[PBEsol on HSE06 geometries] wurtzite GaN (P63mc), Sn on Ga's site next to interstitial F, charge +1, spin 1/2, about C1 symmetry, nucleus: Ga with 4 N at 1.89 to 1.95 Å, 1.89 Å from the atom with the most spin (remark: the isotropic part lacks core polarization): Fermi contact term for ⁶⁹Ga = -88.6 MHz, ⁶⁹Ga anisotropic hyperfine parameter b (A∥ = a + 2b) = 2.03 MHz